RPBE-D3//r²SCAN+rVV10 run on CF4 on α-cristobalite SiO2(101) with 4.9 single silanols per nm², molecularly adsorbed at 0.61 per nm² (remark: the same calculation in r2SCAN+rVV10 missed its lab check) finished: adsorbate binding energy Eb (more negative = stronger binding) = -0.12 eV